Simulation summary

## CaAgAuGa₂ (Imm2, No. 44)
r2SCAN results
nearest-neighbour Au–Ga distance: 2.49 angstrom
nearest-neighbour Ag–Ga distance: 2.54 angstrom
Ga–Ga nearest-neighbor distance: 2.62 angstrom
nearest-neighbour Ca–Au distance: 3.23 angstrom

## TiGeSi (Cmcm, No. 63)
r2SCAN results
Ge–Ge nearest-neighbor distance: 2.54 angstrom
Si–Si nearest-neighbor distance: 2.54 angstrom
nearest-neighbour Ti–Ge distance: 2.62 angstrom

## Yb₃Co₂H₁₂ (P3̄m1, No. 164)
r2SCAN results
nearest-neighbour Co–H distance: 1.54 angstrom
nearest-neighbour Yb–H distance: 2.29 angstrom

## Ni₅Pt₆ (P2/m, No. 10)
r2SCAN results
nearest-neighbour Ni–Pt distance: 2.58 angstrom

## LiAg₂CuCl₄ (Pmn2₁, No. 31)
r2SCAN results
nearest-neighbour Cu–Cl distance: 2.30 angstrom
nearest-neighbour Li–Cl distance: 2.35 angstrom
nearest-neighbour Ag–Cl distance: 2.57 angstrom

## InW₄Se₈ (F4̄3m, No. 216)
r2SCAN results
nearest-neighbour W–Se distance: 2.48 angstrom
nearest-neighbour In–Se distance: 2.54 angstrom

## MnNi₁₄Pt (Amm2, No. 38)
r2SCAN results
Ni–Ni nearest-neighbor distance: 2.44 angstrom
nearest-neighbour Mn–Ni distance: 2.50 angstrom
nearest-neighbour Ni–Pt distance: 2.50 angstrom

## Zr₂IrPd (Amm2, No. 38)
r2SCAN results
nearest-neighbour Zr–Ir distance: 2.75 angstrom
nearest-neighbour Zr–Pd distance: 2.78 angstrom

## Ba₂Pt₃NbO₁₂ (C2, No. 5)
r2SCAN results
nearest-neighbour Nb–O distance: 1.89 angstrom
nearest-neighbour Pt–O distance: 1.92 angstrom
nearest-neighbour Ba–O distance: 2.66 angstrom

## Sc₃IrGa₃ (C2/m, No. 12)
r2SCAN results
nearest-neighbour Ir–Ga distance: 2.46 angstrom
Ga–Ga nearest-neighbor distance: 2.52 angstrom
nearest-neighbour Sc–Ir distance: 2.79 angstrom
nearest-neighbour Sc–Ga distance: 2.85 angstrom

## La₃Pt₄Sn₄ (Immm, No. 71)
r2SCAN results
nearest-neighbour Pt–Sn distance: 2.73 angstrom
nearest-neighbour La–Pt distance: 3.17 angstrom

## MgVN2 (P2/c)
r2SCAN results
nearest-neighbour V–N distance: 1.88 angstrom
nearest-neighbour Mg–N distance: 2.16 angstrom

## Tl₂NpF₆ (Cmcm, No. 63)
r2SCAN results
nearest-neighbour Np–F distance: 2.18 angstrom
nearest-neighbour Tl–F distance: 2.83 angstrom

## Rb₂SbBr₆ (Fm3̄m, No. 225)
r²SCAN+rVV10 results
nearest-neighbour Sb–Br distance: 2.68 angstrom
nearest-neighbour Rb–Br distance: 3.75 angstrom

## Ba₂AgAu₃As₄ (P4̄m2, No. 115)
r2SCAN results
nearest-neighbour Au–As distance: 2.62 angstrom
nearest-neighbour Ag–As distance: 2.74 angstrom
nearest-neighbour Ba–As distance: 3.51 angstrom

## LiLaZn₂Ge₂ (P3̄m1, No. 164)
r2SCAN results
nearest-neighbour Zn–Ge distance: 2.52 angstrom
nearest-neighbour Li–Zn distance: 2.73 angstrom
nearest-neighbour La–Ge distance: 3.13 angstrom